Computed values

## R3m GeTe(11-20) on F-43m SiC(100), fit 2
r2SCAN+rVV10 with HSE06 band edges results
VBM of GeTe relative to SiC: 1.97 eV
CBM of GeTe relative to SiC: 0.447 eV

## hexagonal C(0001)/tetragonal BaTiO3(100) interface
r2SCAN+rVV10 with HSE06 band edges results
remark: this method failed a lab check: a barrier's change between two metals on one substrate
electron injection barrier: 2.61 eV
hole injection barrier: 0.673 eV

## ferroelectric orthorhombic HfO2(110)/orthorhombic P2O5(100) interface
r2SCAN+rVV10 results
ideal work of separation: 0.562 J/m2
shortest film–substrate distance: 2.24 Å
dipole-induced potential shift at the interface: 0.327 eV

## Fm-3m Mg2Si(110) on Pnma GeS(001)
r2SCAN+rVV10 with HSE06 band edges results
VBM of Mg2Si relative to GeS: 1.07 eV
CBM of Mg2Si relative to GeS: -0.0783 eV

## cubic TaC(100)/tetragonal Cr5B3(112) interface
r2SCAN+rVV10 results
ideal work of separation: 3.74 J/m2
shortest film–substrate distance: 1.66 Å
CPD: -1.37 eV

## RuAl(110) bonded to NaCl(110)
r2SCAN+rVV10 results
remark: this method failed a lab check: a work of adhesion's change between two substrates
ideal work of separation: 0.530 J/m2
W_adh (upper limit 2 × metal surface energy): 0.530 J/m2
equilibrium wetting angle θeq: 144 deg

## InAs/Zn0.625Cd0.375S0.0625Se0.625Te0.3125 on InAs(110)
HSE06 + SOC results
VBM of InAs relative to Zn0.625Cd0.375S0.0625Se0.625Te0.3125: 0.434 eV
calculated energy gap of InAs: 0.300 eV
calculated energy gap of Zn0.625Cd0.375S0.0625Se0.625Te0.3125: 1.30 eV

## Ge/GaAs heterojunction, strained to Ge (110)
HSE06 + SOC results
remark: this method failed a lab check: barrier for electrons
CBM of GaAs relative to Ge: 0.00791 eV
experimental value: the interface of GaAs with Ge: conduction band offset = 0.15 eV (in size, single crystal, approximate, non-degenerate Ge on non-degenerate GaAs, from heterojunction electrical characteristics)

## tetragonal Si3Ge(210) [diamond structure (310)]/monoclinic As2S3(010) heterostructure
r2SCAN+rVV10 with HSE06 band edges results
VBM of Si3Ge relative to As2S3: 1.15 eV
CBM of Si3Ge relative to As2S3: -0.729 eV

## a-Ge0.6Sc0.4O1.8/GaN heterojunction
r2SCAN meta-GGA results
remark: a learned potential made the glass
mass density of the insulator: 3.74 g cm⁻³
high-frequency dielectric constant of the insulator: 3.10

## hexagonal Mn3Ge (space group P63/mmc, no. 194)
r2SCAN meta-GGA results
maximum local moment m_max: 3.67 μ_B
μ0M: 0.563 T
magnitude of the spin polarisation P at the Fermi energy: 27 %
lowest energy among non-FM spin configurations, referenced to FM: -88 meV per magnetic atom
experimental value: ordered moment = 2.4 μB (D0_19, for Mn, 77 K, composition Mn3.4Ge); Mn3Ge (D0_22, I4/mmm): saturation magnetisation = 0.09 T (298 K)

## tetragonal ZnSiAs2(110)/cubic PbSe(110) heterostructure
r2SCAN+rVV10 with HSE06 band edges results
VBM of ZnSiAs2 relative to PbSe: 0.235 eV
CBM of ZnSiAs2 relative to PbSe: 1.62 eV

## cubic LuS(100)/orthorhombic NiSi(001) interface
r2SCAN+rVV10 results
ideal work of separation: 2.01 J/m2
shortest film–substrate distance: 2.72 Å
CPD: -2.16 eV

## PdS2 monolayer on an In(101) electrode
r2SCAN+rVV10 results
unrelaxed W_sep: 0.501 J/m2
interlayer spacing at the contact: 2.79 Å
contact work function: 3.94 eV
vacuum level shift on adding the 2D layer: 0.475 eV

## tetragonal ZnF2(100)/cubic Si(100) interface, lattice match 3
r2SCAN+rVV10 results
ideal work of separation: 1.35 J/m2
shortest film–substrate distance: 1.67 Å
dipole-induced potential shift at the interface: -0.296 eV

## fcc Rh(110)/monoclinic Sr2B2O5(001) interface
r2SCAN+rVV10 results
shortest film–substrate distance: 2.14 Å
dipole-induced potential shift at the interface: 2.05 eV

## Fd-3m ZrW2(111) on Pa-3 RuTe2(111)
r2SCAN+rVV10 results
shortest film–substrate distance: 2.67 Å
dipole-induced potential shift at the interface: 0.377 eV

## lithium tantalum niobium oxide Li4TaNb3O12 (space group R3, no. 146)
r2SCAN meta-GGA results
shear modulus G: 72 GPa
tensile modulus: 181 GPa

## face-centered cubic Ag(110)/rhombohedral BaTiF6(11-20) interface
r2SCAN+rVV10 with HSE06 band edges results
remark: this method failed a lab check: a barrier's change between two metals on one substrate
electron injection barrier: 0.610 eV
hole injection barrier: 6.03 eV

## tetragonal Ba4As2O(001)/rhombohedral Sb2Te3(0001) interface
r2SCAN+rVV10 results
ideal work of separation: 0.509 J/m2
shortest film–substrate distance: 3.56 Å
dipole-induced potential shift at the interface: -1.42 eV

## (102)-oriented intermetallic SrPt2Al2 surface (space group I4/mmm, no. 139)
r2SCAN meta-GGA results
γ_surf: 1.17 J/m2

## tetragonal PrOI(001)/cubic BaSnO3(100) heterostructure
r2SCAN+rVV10 with HSE06 band edges results
remark: 4f levels left out
VBM of PrOI relative to BaSnO3: -0.860 eV
CBM of PrOI relative to BaSnO3: 0.876 eV

## Ba0.5Ca0.5TiO3/Ba0.5Pb0.5SnO3 heterojunction, strained to KTaO3 (001)
a dielectric-dependent hybrid + SOC results
remark: this method failed a lab check: barrier for electrons
CBM of Ba0.5Pb0.5SnO3 relative to Ba0.5Ca0.5TiO3: -0.122 eV

## monoclinic YNbO4(010)/tetragonal MgF2(100) heterostructure
r2SCAN+rVV10 with HSE06 band edges results
VBM of YNbO4 relative to MgF2: 2.08 eV
CBM of YNbO4 relative to MgF2: -2.37 eV